Simulation summary

Formula  Symmetry  Case  Theory  Remark  Result
Rb2PbTe2  Ibam  neutral Rb vacancy, 30-atom cell  r2SCAN meta-GGA  -  average outward displacement of the defect's nearest neighbors 0.111 angstrom; displacement d_max of the most displaced host atom 0.382 angstrom
ordered Ge0.75Si0.25  P3m1  substitutional arsenic on the silicon site (site 1 of 4), 1 in 12  rVV10  doubtful  total spin magnetic moment of the cell 0.259 μB; largest on-site spin moment 0.017 μB
Cu11Al  P-62m  (10-10)-oriented surface, 7.6 Å film  HSE06 hybrid DFT  -  electron work function 4.27 eV
MgScPdNi  F-43m  neutral palladium antisite on the nickel site, 32-atom cell, from the pure elements  r2SCAN+rVV10  -  formation energy -1.11 eV
Ca2MgAg3Al4  P-4m2  neutral vacant silver site (5-fold site), 30-atom cell  DFT (PBEsol)  -  electronic density of states near the Fermi level (within about 0.4 eV) 0.524 states/eV per atom
TaTcIrAl  F-43m  -  DFT-LDA  doubtful: it includes the strain energy of another functional's geometry  formation energy per atom -0.68 eV per atom
Hf3Zr2C3N2  Cm  -  HSE06 hybrid DFT  -  electronic density of states near the Fermi level (within about 0.4 eV) 0.183 states/eV per atom
Sr3Cu4Al2  C2/m  (110)-oriented surface, 16.0 Å film  PET-OMat-S (machine-learned potential)  -  specific surface energy 0.80 J m⁻²
SrSiAs2O8  -  (100) film, about 12 Å thick (on the ordered crystal's own axes), with S for the outermost O  DFT (PBEsol)  -  electronic density of states near the Fermi level (within about 0.2 eV) 0.364 states/eV per atom
CaAgCuSi2  I-4m2  -  PET-OMat-S (machine-learned potential)  -  bulk modulus K 83 GPa
Ba2Se3S  P1  N substituting for S, 16.7% N  HSE06 hybrid DFT  -  lattice constant a 4.933 angstrom; b-axis length 5.383 angstrom; unit-cell edge length c 8.552 angstrom; mean distance between the dopant and the closest atom 1.826 angstrom; relative change in volume per atom -0.639 %
Hf6CrSnPb  P-6  -  r2SCAN meta-GGA  -  formation energy per atom -0.15 eV per atom
Y3Pd2Sn3  P-62m  (10-10)-oriented surface, 6.5 Å film  MACE-MPA-0 (machine-learned potential)  -  specific surface energy 1.21 J m⁻²
Sc8SnSiGe2S4  C2/m  -  r2SCAN meta-GGA  -  atomic volume 20.0 Å3/atom
AuAlS2  C2/m  -  HSE06 hybrid DFT  -  lattice constant a 6.147 angstrom; b-axis length 3.549 angstrom; unit-cell edge length c 7.421 angstrom; density 6.149 g/cm3; mean nearest-neighbour (NN) spacing 2.329 angstrom; average bond length from S to its 4 closest atoms 2.381 angstrom
Co3Zn  R-3m  -  PBEsol+DMFT  -  largest lasting magnetic moment of any d shell in the paramagnetic regime 0.679 μB; max. d-shell μ_inst 1.574 μB; quasiparticle mass renormalisation 2.096
Al2MoO6  P42/mnm  (001)-oriented surface, 4.3 Å film  HSE06+BSE  -  binding energy of the first direct exciton 1.678 eV; lowest bright exciton energy 2.255 eV
InAlTe3  Cc  (010)-oriented surface, 12.9 Å film  HSE06 hybrid DFT  -  computed band-gap energy 1.44 eV
CsCoF3  P63/mmc  (11-20)-oriented surface, 6.2 Å film  r2SCAN+rVV10  -  ionization potential 4.10 eV
NbRu6Al5  Immm  (001)-oriented surface, 12.7 Å film  HSE06 hybrid DFT  doubtful: it includes the strain energy of another functional's geometry  specific surface energy 2.50 J m⁻²
Sr2Zn4GeSi3  P-4m2  -  r2SCAN meta-GGA  -  lattice constant a 4.297 angstrom; unit-cell edge length c 10.51 angstrom; density 5.080 g/cm3; mean nearest-neighbour (NN) spacing 2.658 angstrom; average bond length from Ge to its 4 closest atoms 2.577 angstrom
La2AgCu  Pmc21  (110)-oriented surface, 11.0 Å film  DFT (PBEsol)  -  electron work function 3.78 eV
Hf2C  R-3m  (11-20)-oriented surface, 8.1 Å film  mBEEF  doubtful: it includes the strain energy of another functional's geometry  specific surface energy 2.72 J m⁻²
Rh2Cu  P-3m1  neutral Rh vacancy, 27-atom cell  DFT (PBEsol)  -  electronic density of states near the Fermi level (within about 0.4 eV) 1.216 states/eV per atom
Cd3HgS3Te  P1  -  r2SCAN meta-GGA  -  atomic volume 27.9 Å3/atom
Y2Ir3PtSi4  P-4m2  -  r2SCAN meta-GGA  -  electronic density of states near the Fermi level (within about 0.4 eV) 0.412 states/eV per atom
Ta7W5  Cmmm  neutral tantalum antisite on the tungsten site (next to 8 Ta), 24-atom cell  mBEEF  -  electronic density of states near the Fermi level (within about 0.4 eV) 0.865 states/eV per atom
NbS  P3m1  -  HSE12  -  electronic density of states near the Fermi level (within about 0.4 eV) 0.451 states/eV per atom
TiTa2NbC4  P4/mmm  -  r2SCAN meta-GGA  -  lattice constant a 3.142 angstrom; unit-cell edge length c 8.854 angstrom; density 10.46 g/cm3; mean nearest-neighbour (NN) spacing 2.184 angstrom; minimum interatomic distance 2.168 angstrom
MgSnAt4  -  neutral vacant astatine site (next to 1 Mg and 2 Sn) in a sheet, 36-atom cell  HISS  -  computed HOMO-LUMO gap 1.054 eV; total spin magnetic moment of the cell 1 μB; largest on-site spin moment 0.239 μB
La5ScZn4  -  film, in (110) orientation,, about 8 Å thick, with Hg for the outermost Zn  DFT (PBEsol)  -  electron work function 3.34 eV
Co2AgCu  P3m1  -  N12  doubtful: it includes the strain energy of another functional's geometry  formation energy per atom 0.20 eV per atom